1. slab model of the orthorhombic Pca21 Hf0.5Zr0.5O2 (001) surface (free-standing, 6 cation layers), polar along c, Hf and Zr alternating plane by plane, 1×2 supercell, 2 OH⁻ added to the positive end and 2 H⁺ added to the negative end of the polarization, 1 Ca replacing Hf and 1 missing O per 53 Å² cell, dopants placed in the middle layers: one-shot HSE06 on r2SCAN+rVV10 orbitals and geometries (remark: not checked against measurements; includes a rearrangement of a face) solution energy per Ca, taking up rock-salt CaO and giving off monoclinic HfO2 -0.197 eV per Ca